Calculated properties

According to LAK on r²SCAN geometries, an O atom (neighbours Ga at 1.83 Å (which has 4 O), Zn at 1.88 Å (3 O), Zn at 1.90 Å (3 O); 3.28 Å from the defect) at an O vacancy (charge 0; the missing O was bonded to 1 In and 2 Zn; nearest metals In at 1.7 Å, Zn at 1.7 Å, Zn at 2.9 Å, Ga at 3.1 Å and Ga at 3.3 Å) in InGaZnO4 in a low-density amorphous state at 5.24 g/cm³ (remark: such values missed their lab check; a learned potential made the glass) has a quadrupole coupling C_Q of ¹⁷O of 4.96 MHz and a field-gradient asymmetry η of 0.21.